[r2SCAN+SOC] γ'-molybdenum monocarbide [P6₃/mmc], P = 12 GPa: DOS within ~0.2 eV of EF = 0.323 states/eV per atom
[DFT (PBEsol)] In₂Al₃N₄Sb [R3m]: DOS within ~0.2 eV of EF = 0.112 states/eV per atom
[DFT (PBEsol)] InBPSb [R3m]: DOS within ~0.2 eV of EF = 0.247 states/eV per atom
[r2SCAN meta-GGA] TiNbVBi [I4/mmm], -1% isotropic strain within the (100) plane: DOS within ~0.2 eV of EF = 0.717 states/eV per atom, strain energy = 3.053 meV atom⁻¹, direction-averaged in-plane stress σip (positive for tension) = -2.689 GPa
[DFT-LDA] Mn₂Ge [P6₃/mmc], +1% isotropic strain within the (0001) plane: DOS within ~0.2 eV of EF = 1.002 states/eV per atom, spin polarisation of the electronic states near the Fermi level = -27.67 %, largest local spin magnetic moment μ_spin = 2.707 Bohr magnetons
[HSEsol] Mn₂B (dimanganese boride) [I4/mcm]: DOS within ~0.2 eV of EF = 0.444 states/eV per atom
[r2SCAN meta-GGA] Au₂Pd₂SnSb [R3m]: DOS within ~0.2 eV of EF = 0.380 states/eV per atom, directionally averaged bare plasma frequency = 4.898 eV, ab-plane unscreened plasma frequency = 5.315 eV, ħω_p,c = 3.936 eV, (ρλ)_avg over directions = 15.65 10⁻¹⁶ Ω m², basal-plane resistivity scaling figure of merit (ρ0λ) = 13.95 10⁻¹⁶ Ω m²
[r2SCAN meta-GGA] Mg₂TaPt₃ [P4/mmm]: DOS within ~0.2 eV of EF = 0.398 states/eV per atom, directionally averaged bare plasma frequency = 6.091 eV, ab-plane unscreened plasma frequency = 5.870 eV, ħω_p,c = 6.511 eV, (ρλ)_avg over directions = 10.73 10⁻¹⁶ Ω m², basal-plane resistivity scaling figure of merit (ρ0λ) = 11.28 10⁻¹⁶ Ω m²
[DFT (PBEsol)] BaNiSn₃ [I4mm]: DOS within ~0.2 eV of EF = 0.362 states/eV per atom, directionally averaged bare plasma frequency = 4.170 eV, ab-plane unscreened plasma frequency = 4.426 eV, ħω_p,c = 3.604 eV, (ρλ)_avg over directions = 18.96 10⁻¹⁶ Ω m², basal-plane resistivity scaling figure of merit (ρ0λ) = 17.03 10⁻¹⁶ Ω m²
[optB86b-vdW] Cu₂AlSi₂ [P3̄m1]: DOS within ~0.2 eV of EF = 0.352 states/eV per atom
[DFT (PBEsol)] TiAl3-type TaNi₃: DOS within ~0.2 eV of EF = 0.374 states/eV per atom, mean magnitude of the group velocity on the Fermi surface = 4.381 10⁵ m/s, directionally averaged bare plasma frequency = 4.306 eV, ab-plane unscreened plasma frequency = 4.512 eV, ħω_p,c = 3.862 eV, (ρλ)_avg over directions = 13.12 10⁻¹⁶ Ω m²
[HSE06 hybrid DFT] LaMgNi₂Ga₂ [P3̄m1], P = 6 GPa: DOS within ~0.2 eV of EF = 0.443 states/eV per atom
[SG4] Si₂CGe [P4̄m2]: DOS within ~0.2 eV of EF = 0.150 states/eV per atom
[SCAN+rVV10] LaSc3S4 [Pm-3m], +1.5% biaxial strain in the (001) plane, other dimensions held: DOS within ~0.2 eV of EF = 0.580 states/eV per atom, strain energy = 4.751 meV atom⁻¹, direction-averaged in-plane stress σip (positive for tension) = 3.508 GPa
[DFT (PBEsol)] Nb₆InSn [Pm3̄]: DOS within ~0.2 eV of EF = 1.483 states/eV per atom
[DFT (PBEsol)] Pt₂NiGa [P4/mmm], [001], [100] shear strain component = +2.25%: DOS within ~0.2 eV of EF = 0.813 states/eV per atom, mean magnitude of the group velocity on the Fermi surface = 2.900 10⁵ m/s, spin polarisation of the electronic states near the Fermi level = -10.14 %, largest local spin magnetic moment μ_spin = 0.351 Bohr magnetons, strain energy = 2.255 meV atom⁻¹, shearing stress = 2.304 GPa